Computed values

crystal  case  functional  remark  result
P_Al substitutional defect at the coincidence-site interface of RuAl(110) and Ta-terminated WC-structured TaN(0001)  area per solute 1.51 nm², supercell with 6:10 surface cells, rotation angle 24.7°, in-plane strains in TaN of 1.6% and -0.5%  DFT-PBEsol  the same calculation in r2SCAN missed its lab check; an idealized interface, with no sites tried inside the TaN; the conductor would break within itself first  Rice-Wang change in the work of separation per solute atom (negative if embrittling) (solute on the TaN fracture surface) 1.90 eV
P substituting for Si at the coincidence interface of C54 TiSi2(001) with Ti-terminated TiN(111)  one solute atom per 1.38 nm², matched at 7:19 surface cells, rotated by 4.2°, TiN strained by -3.1% and -3.6%, with a the shortest axis and c the longest  RPBE  the same calculation in r2SCAN missed its lab check; an idealized interface, with no sites tried inside the TiN; the host has moments that may be an artifact; the interface was relaxed in a higher electronic state; the conductor would break within itself first  Rice-Wang change in the work of separation per solute atom (negative if embrittling) (solute on the TiSi2 fracture surface) 0.01 eV
Sn at the fcc Ir Σ9 (114)[1-10] symmetric tilt GB  1.25 nm² per solute atom  RPBE  only its sign in r2SCAN was checked against measurements; the parted cell's thin grains changed as it relaxed  Rice-Wang change in the work of separation per solute atom (negative if embrittling) (solute at its most stable site on either fracture surface) -1.70 eV
Ni substituting for Si at the (113) twin boundary in C54 TiSi2  one solute atom per 0.72 nm², with a the shortest axis and c the longest  DFT-PBEsol  not checked against measurements; the fracture surfaces are metastable; may depend strongly on the coverage  Rice-Wang change in the work of separation per solute atom (negative if embrittling) (solute at its most stable site on either fracture surface) 0.65 eV
Ta→Ni substitution (Ta in place of Ni) at the Σ3 (111)[1-10] symmetric tilt GB in CsCl-structure NiAl  0.57 nm² per solute atom  RPBE  not checked against measurements; the fracture surfaces are metastable  Rice-Wang change in the work of separation per solute atom (negative if embrittling) (solute at its most stable site on either fracture surface) -0.63 eV
W-segregated Ir(111)/wz-AlN(000-1) coincidence interface, N-terminated  area per solute 0.77 nm², supercell with 4:3 surface cells, rotation angle 30°, in-plane strains in AlN of 1% and 1%  DFT-PBEsol  the same calculation in r2SCAN missed its lab check; an idealized interface, with no sites tried inside the AlN; the fracture surfaces are metastable; includes a transfer of charge that parted faces wouldn't have  Rice-Wang change in the work of separation per solute atom (negative if embrittling) (solute on the AlN fracture surface) -1.07 eV
Cr at the Σ5 (210)[001] symmetric tilt grain boundary in fcc Rh  one solute atom per 0.81 nm²  DFT-r2SCAN  only its sign was checked against measurements; the host has moments that may be an artifact  Rice-Wang change in the work of separation per solute atom (negative if embrittling) (solute left where the cleavage finds it) 0.15 eV; change in the work of separation per area (solute left where the cleavage finds it) 0.03 J/m²
zinc at the coincidence-lattice interface of molybdenum (110) with the oxygen-terminated (0001) face of α-quartz SiO2  area per solute 1.19 nm², supercell with 17:6 surface cells, rotation angle 4.7°, in-plane strains in SiO2 of -0.9% and -4.3%  DFT-PBEsol  the same calculation in r2SCAN missed its lab check; an idealized interface, with no sites tried inside the SiO2; the partner has distorted; the conductor would break within itself first; the fracture surfaces are metastable; the bare oxygen-rich face may have a lower form  Rice-Wang change in the work of separation per solute atom (negative if embrittling) (solute on the Mo fracture surface) -1.48 eV
Co substituting for Cu at the coincidence interface of Al-terminated θ-CuAl2(001) with TiN(001)  one solute atom per 0.72 nm², matched at 1:4 surface cells, rotated by 0°, TiN strained by 0.3% and 0.3%  RPBE  the same calculation in r2SCAN missed its lab check; an idealized interface, with no sites tried inside the TiN  Rice-Wang change in the work of separation per solute atom (negative if embrittling) (solute on the TiN fracture surface) 4.61 eV
interstitial N at the coherent interface of C54 TiSi2(001) with O-terminated α-quartz SiO2(0001)  1 solute atom/0.59 nm², supercell matching 1:1 surface cells, rotation θ = 0.1°, ε(SiO2) = -2.9%, -3.4%, with a < b < c  DFT-PBEsol  the same calculation in r2SCAN missed its lab check; an idealized interface, with no sites tried inside the SiO2; the conductor would break within itself first; the fracture surfaces are metastable; the bare oxygen-rich face may have a lower form  Rice-Wang change in the work of separation per solute atom (negative if embrittling) (solute on the TiSi2 fracture surface) -0.47 eV
C at the Ir(111)/TaN(0001) coincidence interface with N-terminated WC-type TaN  area per solute 1.02 nm², supercell with 16:13 surface cells, rotation angle 13.9°, in-plane strains in TaN of 2.7% and 2.7%  RPBE  the same calculation in r2SCAN missed its lab check; an idealized interface, with no sites tried inside the TaN; the fracture surfaces are metastable  Rice-Wang change in the work of separation per solute atom (negative if embrittling) (solute on the TaN fracture surface) 0.83 eV
Cl_Si at the coincidence-site interface between C54 TiSi2(001) and wz-AlN(000-1) terminated by N  1 solute atom/0.79 nm², supercell matching 4:9 surface cells, rotation θ = 0.1°, ε(AlN) = 2.5%, 1.9%, with a < b < c  DFT-r2SCAN  this method missed its lab check; an idealized interface, with no sites tried inside the AlN; may depend strongly on the coverage; the conductor would break within itself first; the fracture surfaces are metastable; includes a transfer of charge that parted faces wouldn't have  Rice-Wang change in the work of separation per solute atom (negative if embrittling) (solute on the AlN fracture surface) -0.22 eV; change in the work of separation per area (solute on the AlN fracture surface) -0.04 J/m²
As segregated at the Σ5 (310)[001] symmetric tilt grain boundary in bcc Mo  0.78 nm² per solute atom  RPBE  only its sign in r2SCAN was checked against measurements  Rice-Wang change in the work of separation per solute atom (negative if embrittling) (solute at its most stable site on either fracture surface) -2.22 eV
Ge at the coincidence interface of Ru(0001) with Ti-terminated TiN(111)  one solute atom per 1.01 nm², matched at 16:13 surface cells, rotated by 13.9°, TiN strained by 0.3% and 0.3%  DFT-PBEsol  the same calculation in r2SCAN missed its lab check; an idealized interface, with no sites tried inside the TiN; the conductor would break within itself first  Rice-Wang change in the work of separation per solute atom (negative if embrittling) (solute on the TiN fracture surface) -0.29 eV
germanium at the Σ17 (410)[001] symmetric tilt boundary in face-centered cubic copper  0.79 nm² per solute atom  DFT-PBEsol  only its sign in r2SCAN was checked against measurements  Rice-Wang change in the work of separation per solute atom (negative if embrittling) (solute at its most stable site on either fracture surface) -0.54 eV
C substituting for Si at the coincidence interface of tetragonal MoSi2(110) with Ta-terminated WC-type TaN(0001)  one solute atom per 0.71 nm², matched at 4:9 surface cells, rotated by 0.1°, TaN strained by 2.8% and 2.5%  DFT-r2SCAN  this method missed its lab check; an idealized interface, with no sites tried inside the TaN; the host has moments that may be an artifact; the conductor would break within itself first  Rice-Wang change in the work of separation per solute atom (negative if embrittling) (solute on the MoSi2 fracture surface) 1.06 eV; change in the work of separation per area (solute on the MoSi2 fracture surface) 0.24 J/m²
O substituting for N at the (10-11) twin boundary in WC-type TaN  one solute atom per 0.90 nm²  DFT-r2SCAN  not checked against measurements  Rice-Wang change in the work of separation per solute atom (negative if embrittling) (solute at its most stable site on either fracture surface) -1.27 eV; change in the work of separation per area (solute at its most stable site on either fracture surface) -0.23 J/m²; free-surface segregation energy from a substitutional site in bulk TaN (negative if bound) (solute at its most stable site on either fracture surface) -1.94 eV
Cu(111)/bcc Ta(110) CSL heterointerface containing Na  1 solute per 0.78 nm², 14:10 surface unit cell match, twist angle 10.2°, Ta strain 3.1% and -2.7%  DFT-r2SCAN  this method missed its lab check; an idealized interface, with no sites tried inside the Ta; the conductor would break within itself first  Rice-Wang change in the work of separation per solute atom (negative if embrittling) (solute on the Cu fracture surface) -2.38 eV; change in the work of separation per area (solute on the Cu fracture surface) -0.49 J/m²
Co substituting for Al at the coincidence interface of RuAl(110) with N-terminated TiN(111)  one solute atom per 1.64 nm², matched at 13:21 surface cells, rotated by 11.3°, TiN strained by 1.7% and -1.2%  DFT-r2SCAN  this method missed its lab check; an idealized interface, with no sites tried inside the TiN; the host has moments that may be an artifact  Rice-Wang change in the work of separation per solute atom (negative if embrittling) (solute on the RuAl fracture surface) 0.05 eV; change in the work of separation per area (solute on the RuAl fracture surface) 0.00 J/m²
Ru-for-Ni substitution at the Σ5 (310)[001] STGB of fluorite NiSi2  0.92 nm² per solute atom  DFT-PBEsol  not checked against measurements; the fracture surfaces are metastable; the cut leaves faces that lie above the crystal's plain ones  Rice-Wang change in the work of separation per solute atom (negative if embrittling) (solute left where the cleavage finds it) 1.00 eV
Zr at the coincidence interface of Rh(111) with cubic (3C) SiC(111) terminated by Si  area per solute 0.75 nm², supercell with 4:3 surface cells, rotation angle 30°, in-plane strains in SiC of 0.7% and 0.7%  DFT-PBEsol  the same calculation in r2SCAN missed its lab check; an idealized interface, with no sites tried inside the SiC; the conductor would break within itself first  Rice-Wang change in the work of separation per solute atom (negative if embrittling) (solute on the Rh fracture surface) -0.05 eV
Bi at the Ta-terminated Cu(111)/B1-TaN(111) coincidence interface  area per solute 0.72 nm², supercell with 13:9 surface cells, rotation angle 13.9°, in-plane strains in TaN of -2.3% and -2.3%  RPBE  the same calculation in r2SCAN missed its lab check; an idealized interface, with no sites tried inside the TaN; the partner has distorted; the conductor would break within itself first  Rice-Wang change in the work of separation per solute atom (negative if embrittling) (solute on the Cu fracture surface) -1.73 eV
Ru substituting for Si at the coincidence interface of Si-terminated CoSi2(111) with Ru(0001)  1 solute per 0.86 nm², 7:13 surface unit cell match, twist angle 5.2°, Ru strain 2% and 2%  DFT-PBEsol  the same calculation in r2SCAN missed its lab check; an idealized interface, with no sites tried inside the Ru; the conductor would break within itself first  Rice-Wang change in the work of separation per solute atom (negative if embrittling) (solute on the CoSi2 fracture surface) -0.61 eV
In impurity at the coincidence-matched Cu(111)/bilayer-graphene heterointerface  one solute atom per 0.66 nm², matched at 12:13 surface cells, rotated by 16.1°, graphene strained by -1.5% and -1.5%  rev-vdW-DF2  the same calculation in r2SCAN missed its lab check; an idealized interface, with no sites tried inside the graphene  Rice-Wang change in the work of separation per solute atom (negative if embrittling) (solute on the graphene fracture surface) 2.09 eV
Zn at the coincidence interface of Ru(0001) with Ta-terminated WC-type TaN(0001)  one solute atom per 1.01 nm², matched at 16:13 surface cells, rotated by 13.9°, TaN strained by 2.2% and 2.2%  DFT-r2SCAN  this method missed its lab check; an idealized interface, with no sites tried inside the TaN; the host has moments that may be an artifact; the conductor would break within itself first  Rice-Wang change in the work of separation per solute atom (negative if embrittling) (solute on the TaN fracture surface) -0.69 eV; change in the work of separation per area (solute on the TaN fracture surface) -0.11 J/m²
Ta→Al substitution (Ta in place of Al) at the Σ3 (112)[1-10] symmetric tilt GB in CsCl-structure RhAl  0.87 nm² per solute atom  RPBE  not checked against measurements  Rice-Wang change in the work of separation per solute atom (negative if embrittling) (solute at its most stable site on either fracture surface) -0.21 eV
Mo at the coincidence interface of Ru(0001) with N-terminated wurtzite AlN(000-1)  one solute atom per 0.76 nm², matched at 4:3 surface cells, rotated by 30°, AlN strained by 0.5% and 0.5%  DFT-r2SCAN  this method missed its lab check; an idealized interface, with no sites tried inside the AlN; includes a transfer of charge that parted faces wouldn't have  Rice-Wang change in the work of separation per solute atom (negative if embrittling) (solute on the AlN fracture surface) -0.70 eV; change in the work of separation per area (solute on the AlN fracture surface) -0.15 J/m²
W substituting for Ru at the Σ9 (221)[1-10] symmetric tilt grain boundary in CsCl-type RuAl  one solute atom per 0.80 nm²  DFT-r2SCAN  not checked against measurements; the fracture surfaces are metastable  Rice-Wang change in the work of separation per solute atom (negative if embrittling) (solute at its most stable site on either fracture surface) -0.29 eV; change in the work of separation per area (solute at its most stable site on either fracture surface) -0.06 J/m²; free-surface segregation energy from a substitutional site in bulk RuAl (negative if bound) (solute at its most stable site on either fracture surface) -1.35 eV
bcc W Σ3 (111)[1-10] symmetric tilt grain boundary containing Ag solute  0.70 nm² per solute atom  DFT-r2SCAN  only its sign was checked against measurements  Rice-Wang change in the work of separation per solute atom (negative if embrittling) (solute left where the cleavage finds it) -1.25 eV; change in the work of separation per area (solute left where the cleavage finds it) -0.29 J/m²
Ni at the coincidence interface of Rh(111) with Ta-terminated WC-type TaN(0001)  one solute atom per 1.00 nm², matched at 16:13 surface cells, rotated by 13.9°, TaN strained by 1.5% and 1.5%  DFT-r2SCAN  this method missed its lab check; an idealized interface, with no sites tried inside the TaN; the host has moments that may be an artifact; the conductor would break within itself first  Rice-Wang change in the work of separation per solute atom (negative if embrittling) (solute on the Rh fracture surface) -0.01 eV; change in the work of separation per area (solute on the Rh fracture surface) 0.00 J/m²
Ti_Ni at the CSL interface between NiAl(110) and bilayer graphene  one solute atom per 1.04 nm², matched at 9:20 surface cells, rotated by 30°, graphene strained by 0.8% and -1.2%  RPBE+D4  the same calculation in r2SCAN missed its lab check; an idealized interface, with no sites tried inside the graphene; its dispersion energy is unsure; its electronic state is unsure  Rice-Wang change in the work of separation per solute atom (negative if embrittling) (solute on the graphene fracture surface) 4.48 eV
Ar at the coincidence boundary between Cu (111) and Ru (0001)  1 solute per 0.72 nm², 13:12 surface unit cell match, twist angle 16.1°, Ru strain -2.7% and -2.7%  DFT-r2SCAN  this method missed its lab check; an idealized interface, with no sites tried inside the Ru; the conductor would break within itself first  Rice-Wang change in the work of separation per solute atom (negative if embrittling) (solute on the Ru fracture surface) -5.49 eV; change in the work of separation per area (solute on the Ru fracture surface) -1.22 J/m²